When a thin (10-11)-oriented layer of Cr2Rh2C (about 9 Å thick (on the ordered crystal's own axes)) is calculated with r2SCAN (remark: doubtful), the work function Φ is 4.53 eV.
When the (110) surface of LaYAl2 in P4/mmm (10.3 Å film) is calculated with r2SCAN, the work function Φ is 2.93 eV.
When the (110) facet of ScHfRuCo in P4mm (4.5 Å film) is calculated with HSE06 (remark: doubtful), the work function Φ is 3.85 eV.
We ran r2SCAN on the (110) facet of La2AgCu in Pmc2_1 (7.3 Å film) and found that its work function Φ is 3.70 eV.